Calculated properties

[ωB97M-V/SMD//B3LYP-D4] Hf(OH)3-NH2 + HF reaction in water (Hf–N cleavage, cluster model of an oxidized Hf nitride surface), microsolvated by 3 extra waters, 1 mol/L etchant, metal binds the entering ligand first (remark: this method missed its lab check; the change with temperature is unreliable; the metal has fewer neighbors than in many solids, so may react far more easily than its film; the metal may hold too few waters; ωB97M-V's barriers on metals are below measured ones): Gibbs free energy barrier at 80 °C (largest rise from the reactants or any preceding minimum) = 59.3 kJ/mol, per-bond log10 TST rate (rate in s⁻¹) for 1 M etchant at T = 80 °C = 4.1
[ωB97M-V/SMD//B3LYP-D4] Ge–Si scission by 2 HF(aq) in the Ge(SiH3)(OH)2-SiH3 cluster representing SiGe, 3 more waters included explicitly, 1 mol dm⁻³ etchant with its components already associated, proceeds directly with no adduct (remark: this method missed its lab check; the change with temperature is unreliable; ωB97M-V's barriers for Ge and SiGe are far above those from measured etch rates): Gibbs free energy barrier at 80 °C (largest rise from the reactants or any preceding minimum) = 162.7 kJ/mol, log10 of the Eyring rate constant per bond (s⁻¹) at 80 °C and 1 M preassociated etchant = -11.2
[ωB97M-V/SMD//B3LYP-D4] splitting of the Ge–H bond in GeH(GeH3)2–H (a cluster mimicking Ge) on reaction with HCl under aqueous conditions, 3 more waters included explicitly, 1 mol dm⁻³ etchant with its components already associated, proceeds directly with no adduct (remark: this method missed its lab check; the change with temperature is unreliable; ωB97M-V's barriers for Ge and SiGe are far above those from measured etch rates): Gibbs free energy barrier at 80 °C (largest rise from the reactants or any preceding minimum) = 124.6 kJ/mol, log10 of the Eyring rate constant per bond (s⁻¹) at 80 °C and 1 M preassociated etchant = -5.6
[ωB97M-V/SMD//B3LYP-D4] the aqueous cleavage of the Ge-Ge bond of Ge(SiH3)2(OH)-GeH3 (a cluster model of SiGe) by OH⁻, 3 further explicit waters, etchant at 1 mol/L, associative path (remark: this method missed its lab check; the change with temperature is unreliable; ωB97M-V's barriers for Ge and SiGe are far above those from measured etch rates): Gibbs free energy barrier at 80 °C (largest rise from the reactants or any preceding minimum) = 102.0 kJ/mol, per-bond log10 TST rate (rate in s⁻¹) for 1 M etchant at T = 80 °C = -2.2
[ωB97M-V/SMD//B3LYP-D4] the aqueous cleavage of the Si-C bond of SiF3-CH2SiH3 (a cluster model of SiC or SiCO) by HF, 3 further explicit waters, etchant at 1 mol/L, associative path (remark: this method missed its lab check; the change with temperature is unreliable): Gibbs free energy barrier at 80 °C (largest rise from the reactants or any preceding minimum) = 151.0 kJ/mol, per-bond log10 TST rate (rate in s⁻¹) for 1 M etchant at T = 80 °C = -9.5
[ωB97M-V/SMD//B3LYP-D4] Si-N cleavage reaction in silicon nitride wet etching by aqueous H2PO4⁻ (model cluster Si(NH2)2F-NHSiH3), 3 additional explicit water molecules, 1 M etchant, associative mechanism (remark: this method missed its lab check; the change with temperature is unreliable; probably overstates the barrier, as another protonated group would leave first; rough, as its top isn't a saddle; ωB97M-V's Si-N barriers are far below those from measured etch rates): Gibbs free energy barrier at 80 °C (largest rise from the reactants or any preceding minimum) = 48.0 kJ/mol, per-bond log10 TST rate (rate in s⁻¹) for 1 M etchant at T = 80 °C = 5.8, Gibbs free energy barrier at 160 °C (largest rise from the reactants or any preceding minimum) = 54.2 kJ/mol, per-bond log10 TST rate (rate in s⁻¹) for 1 M etchant at T = 160 °C = 6.4
[ωB97M-V/SMD//B3LYP-D4] aqueous cleavage of the Si-C bond of Si(OH)3-CH2NH2 (a cluster model of a low-k film, as made or after a plasma) by HF, 3 additional explicit water molecules, 1 M etchant, associative mechanism (remark: this method missed its lab check; the change with temperature is unreliable): Gibbs free energy barrier at 80 °C (largest rise from the reactants or any preceding minimum) = 110.3 kJ/mol, per-bond log10 TST rate (rate in s⁻¹) for 1 M etchant at T = 80 °C = -3.4
[ωB97M-V/SMD//B3LYP-D4] the aqueous cleavage of the Ga-O bond of Ga(OH)2(H2O)-OGa(OH)2(H2O) (a cluster model of Ga2O3) by HCl, 3 further explicit waters, etchant at 1 mol/L, its parts already together, a path on which the metal first binds the new group (remark: this method missed its lab check; the change with temperature is unreliable; the metal has fewer neighbors than in many solids, so may react far more easily than its film; the metal may hold too few waters; ωB97M-V's barriers on metals are below measured ones; forms with a further bridge, which can be much lower, were left out): Gibbs free energy barrier at 80 °C (largest rise from the reactants or any preceding minimum) = 26.8 kJ/mol, log10 of the Eyring rate constant per bond (s⁻¹) at 80 °C and 1 M preassociated etchant = 8.9
[ωB97M-V/SMD//B3LYP-D4] aqueous Si-Si cleavage reaction between HF and the Si(SiH3)F2-SiH3 cluster model of silicon, 2 additional explicit water molecules, 1 M etchant, associative mechanism (remark: this method missed its lab check; the change with temperature is unreliable): Gibbs free energy barrier at 80 °C (largest rise from the reactants or any preceding minimum) = 98.7 kJ/mol, per-bond log10 TST rate (rate in s⁻¹) for 1 M etchant at T = 80 °C = -1.7
[ωB97M-V/SMD//B3LYP-D4] cleavage of the Si–C bond in Si(CH2SiH3)F2-CH2SiH3 (model cluster for SiC or SiCO) by aqueous HF2⁻, 3 additional explicit water molecules, 1 M etchant, associative mechanism (remark: this method missed its lab check; the change with temperature is unreliable): Gibbs free energy barrier at 80 °C (largest rise from the reactants or any preceding minimum) = 147.4 kJ/mol, per-bond log10 TST rate (rate in s⁻¹) for 1 M etchant at T = 80 °C = -8.9
[ωB97M-V/SMD//B3LYP-D4] aqueous oxidation of the Si-H bond of SiH-H on an edge of a ten-atom cage cut from silicon and capped with H, as on a (100) face (a cluster model of silicon) by peracetic acid, multistep oxidation in 1 M etchant with 3 extra explicit solvent waters (remark: this method missed its lab check; the change with temperature is unreliable): Gibbs free energy barrier at 80 °C (largest rise from the reactants or any preceding minimum) = 145.4 kJ/mol, per-bond log10 TST rate (rate in s⁻¹) for 1 M etchant at T = 80 °C = -8.6
[ωB97M-V/SMD//B3LYP-D4] HF-assisted water attack on Si(SiH3)3–Cl (molecular model of halogen-etched silicon) with Si–Cl bond rupture in aqueous solution, 3 additional explicit water molecules, 1 M etchant, associative mechanism (remark: this method missed its lab check; the change with temperature is unreliable; the vibrations don't confirm a saddle): Gibbs free energy barrier at 80 °C (largest rise from the reactants or any preceding minimum) = 44.5 kJ/mol, per-bond log10 TST rate (rate in s⁻¹) for 1 M etchant at T = 80 °C = 6.3